Simulation summary

1. Na<sub>6</sub>H<sub>2</sub>ClF<sub>3</sub> (space group Cm): DFT-HSE06 mean distance from F to its 6 nearest neighbours 2.406 Å, mean distance from Cl to its 6 nearest neighbours 2.627 Å
2. Cs4HF2Br (space group Pmmm): DFT-HSE06 mean distance from F to its 6 nearest neighbours 3.278 Å